Computed values

Calculations on Fm-3m Xe(100) on I4/mmm Ba2ZnN2(001), fit 2 with r2SCAN+rVV10 with HSE06 band edges yield a valence offset (film less substrate) of -6.42 eV and a conduction offset (film less substrate) of -0.631 eV.
Calculations on Re on top of Ge (111) with DFT (r2SCAN) yield an interface energy of 1.30 J/m².